Computed values

monoclinic NbO5Ta (space group P2_1/m, no. 11), -3% biaxial strain in the (001) plane / DFT (PBEsol) / cell length a: 3.783 Å / unit-cell parameter b: 3.717 Å / lattice parameter c: 13.28 Å / mass per unit volume: 6.293 g/cm³ / average nearest-neighbor distance: 1.900 Å / min. O–1NN distance: 1.862 Å